Simulation summary

Mn3Co4Ga (space group I4/mmm) by r2SCAN+rVV10 → density of electronic states g(E) within roughly 0.2 eV on either side of the Fermi level 0.689 states/eV per atom, spin polarization ratio near the Fermi energy 60.73 %, maximum local spin moment 3.171 Bohr magnetons
ordered PbS0.25Se0.75 (space group #12), (010) facet, film thickness 4.3 Å by DFT-LDA → ionization potential (IP) 5.0 eV